α-quartz SiO2(0001) with 9.7 F per nm², after replacing 2.8 O per nm² by 2 F each, reaction O(surface) + F2(g) → 2 F(surface) + 1/2 O2(g), 1.44 nm² cell by rev-vdW-DF2//r2SCAN+rVV10 (remark: not checked against measurements) => average ΔE of reaction over the coverage range from zero to the present coverage -3.71 eV
Ge4SeS3 (space group P-1), Te on S's site, an ordered alloy, on the 2i site with 3 Ge neighbours at a mean 2.43 Å by HSE06 hybrid DFT => nearest-neighbour Te–Ge distance, charge state 0 2.70 angstrom, Te off-site displacement, q = 0 0.21 angstrom
amorphous In-Ga-Zn oxide (In:Ga:Zn = 2:1:3), O atom (bonded to 1 In and 3 Zn; 2.00 Å from the defect) at interstitial H (charge +1; as a hydroxyl; nearest metals In at 2.5 Å, Zn at 2.6 Å, In at 2.6 Å, Zn at 2.7 Å and Zn at 2.8 Å) by r2SCAN meta-GGA (remark: such values missed their lab check; a learned potential made the glass) => C_Q(¹⁷O) 2.44 MHz, quadrupolar asymmetry parameter η_Q 0.80
ordered Hf₀.₅Zr₀.₅O₂ (space group Pc), Mn atom occupying a Hf lattice site, polar orthorhombic phase, Hf and Zr in alternate (001) planes, charge -2, spin 5/2, about C1 symmetry, nucleus: Zr with 7 O at 2.06 to 2.26 Å, 3.43 Å from the atom with the most spin by HSE06 hybrid DFT => spin-up minus spin-down electron count in the atom's Voronoi cell 0.002 electrons, d-projected spin magnetization within the atom's PAW sphere 0.001 electrons
otherwise unpassivated GaN(10-10) surface, reaction Ga(CH3)3(g) + NH2* → NH(Ga(CH3)2)* + CH4(g) (exchange with a surface group; the two bonds swap partners) at a surface Ga atom, H bonded to a neighbouring N, A = 1.32 nm² per cell by RPBE//r2SCAN+rVV10 (remark: not checked against measurements) => E_ads of the unreacted molecule (negative = bound) -0.45 eV, ΔE_rxn from the separated reactants to the separated products -0.61 eV, pre-desorption reaction energy, from separated reactants to adsorbed products -0.42 eV, energy required to desorb the gaseous product -0.19 eV
wurtzite cadmium selenide, interstitial Pd, Δμ_i = 0 for all elements, relative to the elemental phases by HSE06 hybrid DFT (remark: a lower state may be missing; a hybrid suits this metal reservoir poorly; not checked against measurements) => defect formation energy E^f for a mid-gap Fermi level 0.82 eV, defect charge state q (E_F at midgap) 0.00 e, formation energy (charge +1, Fermi level at VBM) 0.26 eV, formation energy (charge 0, Fermi level at VBM) 0.82 eV
clean Ru(10-10) surface after uptake of 8.7 Cl atoms/nm², reaction 1/2 Cl2(g) → Cl(surface), surface area of 0.92 nm² per cell by RPBE//r2SCAN+rVV10 (remark: r2SCAN+rVV10 missed its lab check; r2SCAN+rVV10's magnetism here may be an artefact) => average ΔE of reaction over the coverage range from zero to the present coverage -1.78 eV, incremental reaction energy, averaged from 6.5 per nm² up to this coverage -1.30 eV
H₂F₃⁻-mediated Si–N bond breaking in the Si(NHSiH₃)(NH₂)₂-NHSiH₃ cluster model of silicon nitride in water, 3 additional explicit water molecules, 1 M etchant, associative mechanism by ωB97M-V/C-PCM//B3LYP-D4 (remark: this method missed its lab check) => Gibbs energy ΔG at 25 °C of the third intermediate (an adduct) referenced to infinitely separated reactants -46.3 kJ mol⁻¹, relative Gibbs energy of intermediate 4 (adduct, 25 °C, separated reactants taken as zero) -19.5 kJ mol⁻¹, G(TS5) − G(separated reactants) for H transfer at 25 °C -5.1 kJ mol⁻¹, Gibbs free energy of the fifth intermediate (adduct) relative to the separated reactants at 25 °C -19.0 kJ mol⁻¹, Gibbs free energy of TS6 (Si-N bond cleavage) relative to the separated reactants at 25 °C -12.3 kJ mol⁻¹, ΔG_PC relative to isolated reactants (T = 25 °C) -58.5 kJ mol⁻¹
TaN(001)/a-HfO₂/TaN(001) MIM structure with 4.8 added oxygen atoms per nm², N atom (bonded to 5 Ta at 2.11 to 2.28 Å; 2.5 Å from the defect's centre; in the electrode's outer plane) at interstitial O (1.9 Å into the amorphous HfO2 from the electrode's outer plane) in a stack by PBEsol ΔSCF on r2SCAN geometries (remark: atoms' shifts narrowly missed their lab check; one small model of the interface; the stack has a lower, rebuilt form; includes a wider rearrangement of the stack) => Fermi-level-referenced N 1s binding energy (calibrated with one measured line) 397.83 eV, ΔE_B(N 1s) relative to the electrode-interior average without the defect -0.47 eV, initial-state part of ΔE_B(N 1s) w.r.t. the mean E_B of interior electrode sites with the defect absent -0.53 eV, final-state contribution to the N 1s core-level shift relative to the mean line inside the electrode without the defect 0.06 eV
carbon (space group Fd-3m), substitutional Co, total magnetization (μB): 1 for q = 0, 2 for q = -1 by DD-r2SCAN => configuration-coordinate difference ΔQ between the q = 0 and q = -1 equilibrium geometries 0.85 amu^½ Å, largest shift in atomic position between the relaxed 0 and -1 charge states 0.09 angstrom
a-InZnO (In:Zn = 1:2), Zn atom (bonded to 4 O; 2.49 Å from the defect) at an O vacancy with one H 4.2 Å away (charge -1; as H on metal; the missing O was bonded to 2 In and 2 Zn; the metals nearest to the vacant site are In at 1.6 Å, Zn at 2.0 Å, Zn at 2.5 Å, In at 3.1 Å and Zn at 3.3 Å) by HSE06 on r2SCAN geometries (remark: such values missed their lab check; a learned potential made the glass; it may ionize in a larger cell; metals trap two of the electrons, and in HSE06 such forms are almost never as stable as charge +1) => ⁶⁷Zn NMR quadrupolar coupling parameter C_Q 21.0 MHz
bare Ag(111), ordered monolayer of the carboxylic acid C3H6O2 (R-COOH → RCOO* + ½ H2, R = ethyl), 3.97 molecules per nm², 2 per cell by BEEF-vdW on rev-vdW-DF2 geometries (remark: this kind of calculation missed its lab check; such changes were mostly too negative) => coating-induced work function change -0.25 eV
atomic N adsorbed on hydroxylated α-Al2O3(1-102), with 4.1 terminal OH and 4.1 bridging OH per nm², coverage 0.82 per nm², reacted: NH (with H from the surface, on Al and O) by ωB97M-V//r2SCAN+rVV10 (remark: not checked against measurements; other products may be lower) => energy change on reactive adsorption of the gas-phase molecule (negative if exothermic) -2.35 eV
intermediate of the gas-phase ligand exchange Rh(hfac)(CO)2 + BH3 → RhH(CO)2 + BH2OC(CF3)(CHC(CF3)(O)), singlet, with both the old and the new bonds; hfac: hexafluoroacetylacetonate by ωB97X-D3(BJ) => length of the Rh–O bond that is cleaved in the reaction 2.10 angstrom, Mayer bond index of the Rh-O bond that the reaction cleaves 0.21, length of the B–H bond that is cleaved in the reaction 1.31 angstrom, Mayer bond index of the B-H bond that the reaction cleaves 0.56, Rh–H distance (bond formed in the reaction) 1.75 angstrom, Rh–H Mayer BO (bond made in the reaction) 0.40
a-GaZnO (Ga:Zn = 5:1), O atom (bonded to 3 Ga; 3.45 Å from the defect) at an O vacancy (charge 0; the missing O was bonded to 3 Ga; nearest metals Ga at 1.5 Å, Ga at 1.6 Å, Ga at 2.3 Å, Ga at 3.4 Å and Ga at 3.4 Å) by r2SCAN meta-GGA (remark: such values missed their lab check; a learned potential made the glass) => C_Q(¹⁷O) 3.42 MHz, quadrupolar asymmetry parameter η_Q 0.72
Mo₃Al (space group Pm-3n), Ag diffusion via vacancies, substitutional on the Mo site, paired with V_Mo by PBEsol on r2SCAN geometries (remark: not checked against measurements; an upper bound; activation energies built on it missed their lab check) => energy barrier for migration parallel to [010] 3.69 eV, E_m (3D), upper bound 4.19 eV, E_saddle,max (solute hops) − E_min (solute–vacancy pair) 2.48 eV
2D SnSiTe₂ (SnS prototype), top Si+Te, bottom Sn+Te, high-symmetry nonpolar form, at the FE lattice parameters by r2SCAN meta-GGA (remark: not checked against measurements; the gap closes away from the polar form, so it's sensitive to the k-mesh) => E_tot w.r.t. the polar form 396.54 meV per 4-atom cell
amorphous oxide with a metal composition of In:Ga:Zn = 10:1:1, In atom (bonded to 6 O at 2.09 to 2.34 Å), pristine, quenched model 5 by r2SCAN with semicore states (remark: such values missed their lab check, which had only other elements; a learned potential made the glass) => ¹¹⁵In C_Q -174 MHz
a-InGaO (In:Ga = 2:1), O atom (bonded to 4 In at 2.14 to 2.29 Å), pristine, quenched model 6 by r2SCAN with semicore states (remark: such values missed their lab check; a learned potential made the glass) => C_Q(¹⁷O) -3.09 MHz
platinum dialuminide (space group Fm-3m), Ar diffusing interstitially, ground state Ar on a Pt site with the Pt atom pushed out, 1 bar Ar, dilute limit, no compound formation by RPBE + harmonic transition-state theory on rescaled r2SCAN geometries and vibrations (remark: not checked against measurements; the lowest interstitial has a host atom off its site, which may take a high barrier to reach; in the undisturbed crystal it would dissolve less, bind to vacancies much more strongly and perhaps move faster; the saddle has a very soft mode, so its vibrations are rough; one saddle of the network is mostly a move of host atoms, with an assumed prefactor; reaching this path from the most stable site may cost more) => common logarithm of the permeability coefficient in atoms per metre per second at 100 °C -70.6, common logarithm of the permeability coefficient in atoms per metre per second at 400 °C -31.9, common logarithm of the permeability coefficient in atoms per metre per second at 800 °C -13.9
amorphous In-Zn oxide (In:Zn = 5:1), Zn atom (bonded to 5 O; 2.56 Å from the defect) at interstitial H (charge -1; as a hydroxyl; nearest metals Zn at 2.3 Å, Zn at 2.6 Å, In at 2.7 Å, In at 2.7 Å and In at 3.0 Å) by r2SCAN meta-GGA (remark: not checked against measurements; a learned potential made the glass; it may ionize in a larger cell; metals trap two of the electrons, and in HSE06 such forms are almost never as stable as charge +1; includes a lasting rearrangement of the glass; without the cell's charged background, about 0.2 eV higher per unit of positive charge; with the core hole its sign may differ) => Zn 1s BE shift (initial state only) vs. mean Zn BE of the defect-free film -0.19 eV, initial-state Zn 1s core-level binding energy shift relative to the same atom in the defect-free structure -0.23 eV
(CH₃)₃CNH* → CH₃C(CH₃)NH* + CH₃* on Hf/N-terminated HfN(100) by harmonic transition-state theory on rev-vdW-DF2 (remark: this method missed its lab check on barriers) => base-10 logarithm of the forward reaction rate constant in s⁻¹ at 200 °C -0.9, base-10 logarithm of the forward reaction rate constant in s⁻¹ at 300 °C 1.6, base-10 logarithm of the forward reaction rate constant in s⁻¹ at 400 °C 3.3, log10 of the reverse rate constant in s⁻¹ at 300 °C, per site at unit coverages -0.3
lone cesium atom on a free-standing one-layer 1T-ZrS₂ membrane with two S vacancies, one in each face and as near each other as possible, adatom at its adsorption site, supercell with 46 sheet atoms by r2SCAN+rVV10 => absolute HOMO level on the vacuum scale, atom side -4.11 eV, E_LUMO vs. vacuum level on the side with the atom -3.97 eV
β-Si₃N₄(0001) with 6.0 NH₂/nm² and 6.0 NH/nm², band of the bend of NH bonded to two Si (one mode per cell) at the reacting site after the step N-H* + N-HfCl3* → (N)2HfCl2* + HCl (earlier: HfCl4 binds at N-H and loses Cl as HCl), in-plane cell area of 1.5 nm² by DFT (PBEsol) (remark: such values missed their lab check in r2SCAN+rVV10; another conformer than in r2SCAN+rVV10; the product may have lower forms) => harmonic frequency 1151 cm⁻¹